Computed values

Ir(CH2CCH2) adsorbed on the Ir (211) facet by r²SCAN+rVV10//rev-vdW-DF2 (remark: the same calculation in rev-vdW-DF2 missed its lab check) => E_form (ref. Ir(s), CH4(g), H2(g)) 2.24 eV
Ru(cyclo[C(CH(CH2)(CH3))CHCHC(CH3)CHCH])(chd) adsorbed on Ru(10-15), chd: 1,3-cyclohexadiene by rev-vdW-DF2 (remark: this method missed its lab check) => E_form (ref. Ru(s), CH4(g), H2(g)) 10.93 eV
Ti(CH2)(CH3) adsorbed on the silicon-terminated (021) face of the C49 polymorph of TiSi2 (a axis shortest, b axis longest) by RPBE//rev-vdW-DF2 (remark: the same calculation in rev-vdW-DF2 missed its lab check) => E_form (ref. Ti(s), CH4(g), H2(g)) 0.95 eV
Cl_O in low-density a-InGaZnO4 (5.24 g/cm³), at an O site originally bonded to Ga at 1.82 Å, In at 2.15 Å, In at 2.19 Å, Fermi level at the conduction band minimum, against ½Cl2 and ½O2 by HSE06 (remark: a learned potential made the glass; not checked against measurements; one site in one model; includes a lasting rearrangement of the glass) => ΔE_f (charge -1) 2.34 eV
a-In-Zn-O (In:Zn = 1:5) containing an F_i defect, at a site where it rests at charge -1 as a fluoride ion, with F bonded to Zn at 2.10 Å, In at 2.21 Å, In at 2.28 Å, Fermi level at the conduction band minimum, against ½F2 by DD-PBE0 (remark: a learned potential made the glass; not checked against measurements; one site in one model) => ΔE_f (charge -1) -3.59 eV
Mo(CH3) adsorbed on the Mo (321) facet by RPBE//rev-vdW-DF2 (remark: the same calculation in rev-vdW-DF2 missed its lab check; some starts fell apart, so it may be short-lived) => E_form (ref. Mo(s), CH4(g), H2(g)) 0.76 eV
NH2 adsorbed on CH2CHCH2-precovered Rh(111) with 2.0 CH2CHCH2 per nm², 1.01 nm² cell by r²SCAN+rVV10//rev-vdW-DF2 (remark: the same calculation in rev-vdW-DF2 missed its lab check on clean surfaces; the slab's lower magnetic state isn't used) => formation energy relative to NH3(g) and H2(g) -0.48 eV, change in adsorbate binding energy from the clean surface (positive = weakened, negative = strengthened) 0.09 eV
interstitial O in amorphous In-Ga-Zn oxide (In:Ga:Zn = 1:4:1), at a site where it rests at charge 0 as a peroxide ion, with O bonded to Zn at 1.96 Å, Ga at 2.08 Å, and O bonded to Ga at 1.88 Å, Zn at 2.08 Å, Fermi level at the conduction band minimum, against ½O2 by r2SCAN (remark: a learned potential made the glass; not checked against measurements, and a related check on crystals missed; one site in one model) => ΔE_f (charge 0) 0.59 eV, ΔE_f (charge -2) -0.68 eV
CH2CCCHCHC on the mixed aluminum/iridium-terminated IrAl (110) surface by optB88-vdW//rev-vdW-DF2 (remark: the same calculation in rev-vdW-DF2 missed its lab check) => formation energy relative to CH4(g) and H2(g) 7.21 eV
Mo((CH3)3CN)2(N(CH3)2)2(NH2) adsorbed on Mo/N-terminated β-Mo2N(001) by r²SCAN+rVV10//rev-vdW-DF2 (remark: the same calculation in rev-vdW-DF2 missed its lab check) => formation energy ΔE_f with respect to solid molybdenum and gaseous CH4, NH3 and H2 5.80 eV
Si-terminated TiSi(210) (lattice constants b < c < a) with adsorbed SiHCH3 by optB88-vdW//rev-vdW-DF2 (remark: the same calculation in rev-vdW-DF2 missed its lab check) => ΔE_form with CH4, SiH4 and H2 gases as the energy reference -0.37 eV
Ni(CH3N(CH3)CH2CHN(CH3)CH3) adspecies on (111)-oriented Ni by rev-vdW-DF2 (remark: this method missed its lab check) => formation energy ΔE_f with respect to solid nickel and gaseous CH4, NH3 and H2 5.36 eV
substitutional F on the O site in amorphous In-Zn-O (In:Zn = 5:1), at an O site originally bonded to Zn at 1.93 Å, In at 2.10 Å, In at 2.14 Å, Fermi level at the conduction band minimum, against ½F2 and ½O2 by r2SCAN (remark: a learned potential made the glass; not checked against measurements; one site in one model) => ΔE_f (charge +1) -2.26 eV
substitutional Cl on the O site in amorphous Ga-Zn-O (Ga:Zn = 1:1), at an O site originally bonded to Ga at 1.83 Å, Ga at 1.84 Å, Zn at 1.98 Å, Fermi level at the conduction band minimum, against ½Cl2 and ½O2 by HSE06 (relaxed in HSE06) (remark: a learned potential made the glass; not checked against measurements; one site in one model; the ion has left its site, so it's more like an interstitial near a neutral vacancy) => ΔE_f (charge -1) 2.86 eV
PF on the mixed aluminum/nickel-terminated NiAl (110) surface by rev-vdW-DF2 (remark: this method missed its lab check) => ΔE_form with HF, PH3 and H2 gases as the energy reference -1.38 eV